DFT results

| formula | symmetry | method | result |
|---|---|---|---|
| Ra₂NH | P-3m1, trigonal | r²SCAN+rVV10 | mean Bader atomic volume of radium 32.2 Å3; mean Bader atomic volume of nitrogen 19.3 Å3; mean Bader atomic volume of hydrogen 14.9 Å3 |
| AcBi₂O₄At | P4/mmm, tetragonal | DFT (r2SCAN) | enthalpy of formation -1.98 eV/atom |